- single Ne atom on free-standing 1H-MoS2 (monolayer), two S vacancies, one per face, at the shortest possible distance: transition-state theory on r2SCAN+rVV10 (remark: not checked against measurements; bonds of the sheet break open; assumes that the spin changes freely; rough, by a factor of ten or more; no tunnelling) log10 k (through-sheet barrier-crossing rate k in s⁻¹ per opening, from gas at 1 bar, 25 °C) -96.3, per-pore permeation prefactor as log₁₀(A/s⁻¹), from the free gas at 25 °C and 1 bar 5.8, log10 k (through-sheet barrier-crossing rate k in s⁻¹ per opening, from gas at 1 bar, 400 °C) -39.2, per-pore permeation prefactor as log₁₀(A/s⁻¹), from the free gas at 400 °C and 1 bar 6.0